Simulation summary

At the DFT-PBEsol level, Lu4O3S3 (Pm) shows a density ρ of 8.059 g cm⁻³, a mean NN distance of 2.322 Å, a unit-cell parameter a of 6.274 Å, a b-axis length of 3.676 Å, a c-axis lattice parameter of 7.570 Å and an angle β between the conventional lattice vectors a and c of 95.00 °.
At the DFT-r2SCAN level, a Sn_Bi center in In2GaP2Bi (P3m1) (1 out of 4) shows a unit-cell parameter a of 4.236 Å, a c-axis lattice parameter of 10.55 Å, a mean dopant–neighbour distance over the 4 closest atoms of 2.650 Å and a relative change in volume per atom of -0.835 %.
At the optB88-vdW level, a 2D slab of Ge2NBr (Pmn21) (layer count 2) shows a CBM depth below vacuum of 4.6 eV.
At the MEAM (force field) level, the (001) surface of Co3Ni2 (C2/m) (11.6 Å film) shows a γ_surf of 2.1 J/m^2.
According to HSE06@PBE, a sheet of Sn4TeS3Se4 (P3m1) (1 layer) has an ionisation energy of 6.4 eV.
According to HSE06@PBE, a 2D slab of 1T-HfSe2 (P-3m1) (layer count 4) has an ionisation energy of 6.0 eV.
At the GLLB-SC level, W2SSe3 (C2/m) shows a calculated band gap of 1.5 eV.
According to HSE03, the (100) surface plane of Bi2O2S (I4/mmm) (slab thickness = 7.6 Å) has a calculated band gap of 2.3 eV.